Simulation summary

Task: estimate the r2SCAN result for InHf$_2$(PO$_4$)$_3$ [R$\bar{3}$c] (remark: without LO-TO splitting).
Answer: maximum zone-center phonon frequency (no LO-TO splitting) 1222 cm^-1

Task: estimate the r2SCAN+U result for K$_3$Cr(OH)$_6$ [R$\bar{3}$c] (remark: has imaginary modes; without LO-TO splitting).
Answer: maximum zone-center phonon frequency (no LO-TO splitting) 3789 cm^-1

Task: estimate the r2SCAN result for Ag$_2$MgO$_4$ [I4$_1$/a] (remark: has imaginary modes; without LO-TO splitting).
Answer: maximum zone-center phonon frequency (no LO-TO splitting) 613 cm^-1

Q: What does r2SCAN+rVV10 give for AlTe (aluminum monotelluride) [Fmm2] (remark: has imaginary modes; without LO-TO splitting)?
A: The maximum zone-center phonon frequency (no LO-TO splitting) is 438 cm^-1.